γ-Y2Si2O7 [P2_1/c, #14]; r2SCAN; work of adhesion W_ad on Ag(001) (r2SCAN) 0.39 J/m2; γ_int with Ag(001) (r2SCAN) 1.79 J/m2; W_ad/W_coh with Ag(001) (r2SCAN) 0.19